Calculated properties

r2SCAN predicts that Zn2GaAl (C2/m) (-1.2% biaxial strain in the (001) plane) has a strain energy of 2.588 meV per atom and a mean in-plane normal stress in the tension-positive convention of -2.164 GPa.
r2SCAN gives V3Pb (Cmcm) an incompressibility of 128 GPa.
LDA predicts that MnOBr (Pmmn, orthorhombic) has a DOS near EF (about ±0.2 eV) of 0.393 states/eV per atom, a spin polarization near the Fermi level of 81.02 % and a maximum local spin moment of 3.619 μB.
LDA gives CdCoF5 (Immm, orthorhombic) (spins antiparallel between neighbouring (001) planes) a magnetization M of 0.00 μB per atom.
PBEsol gives La3Pd4Ag4 (Immm) an incompressibility of 95 GPa.
GW (G0W0@r2SCAN) gives CdHg3Mg4S2Se6 (Cm, monoclinic) (+2% uniaxial deformation along [010], cell otherwise fixed) a calculated Eg of 1.02 eV.
SevenNet-0 (machine-learned potential) gives Ta2Nb5 (C2/m) a modulus of rigidity (Hill average) of 8.22 GPa, a Young's modulus (Voigt–Reuss–Hill average) of 24.29 GPa, a ν_VRH of 0.477, a longitudinal sound velocity vl (polycrystalline) of 4.215 km/s, a vt (polycrystal) of 0.876 km/s and a Debye temperature from elastic constants of 113.1 K.
PBEsol gives Co6Pd2FeNi (Amm2, orthorhombic) a lattice parameter a of 4.058 Å, a unit-cell parameter b of 2.548 Å, a c-axis lattice parameter of 22.21 Å, a crystal density of 9.848 g/cm³ and an average nearest-neighbor distance ⟨dNN⟩ of 2.452 Å.